Simulation summary

1. α-quartz SiO2 (P3221), Fe_Si center, charge -2, spin 2, about C2 symmetry, nucleus: O with 1 Si at 1.55 Å and 1 Fe at 1.95 Å, 1.95 Å from the atom with the most spin, mean of 2 alike: DFT-HSE06 principal ¹⁷O hyperfine value (smallest in size) -7.47 MHz, principal ¹⁷O hyperfine value (middle in size) -9.38 MHz, principal ¹⁷O hyperfine value (largest in size) -12.1 MHz, core-polarization part of the isotropic ¹⁷O hyperfine coupling 1.41 MHz
2. m-HfO2, Mn_Hf center, charge +1, spin 2, about C1 symmetry, nucleus: O with 1 Mn at 1.93 Å and 2 Hf at 2.14 to 2.24 Å, 1.93 Å from the atom with the most spin: DFT-HSE06 (remark: the ground state is unsure) principal ¹⁷O hyperfine value (smallest in size) -2.37 MHz, principal ¹⁷O hyperfine value (middle in size) -7.91 MHz, principal ¹⁷O hyperfine value (largest in size) 8.09 MHz, core-polarization part of the isotropic ¹⁷O hyperfine coupling 1.39 MHz